When an O atom (bonded to 2 Si at 1.57 to 1.75 Å with an angle of 136°; 2.3 Å from the defect's centre; 3.1 Å into the amorphous SiO2 from the interface) at interstitial H (charge -1; 4.5 Å into the amorphous SiO2 from the interface) in a stack of film of SiO<sub>2</sub> on (001) Si<sub>0.5</sub>Ge<sub>0.5</sub> fully strained to Si is calculated with HSE06 ΔSCF (remark: atoms' shifts narrowly missed their lab check; one small model of the interface; the alloy is an ordered stand-in), the core-level O 1s binding-energy shift (relative to the same atom without the defect) is -2.70 eV.

When the reaction BH* → B* + H* (decomposition of an adsorbed fragment; the group's H moves to a surface Ge atom that is two bonds from its site) bridging the two atoms of one dimer (Ge and Ge) on Si(001) 2×1 surface with the first layer replaced by Ge, without co-adsorbates (in-plane supercell area 2.36 nm²) is calculated with r²SCAN+rVV10, the H-Ge distance at the transition state (a bond that the reaction forms) is 1.67 Å, the B-H distance at the transition state (a bond that the reaction breaks) is 1.82 Å and the lower bound on the transition state's imaginary frequency is 835 cm-1.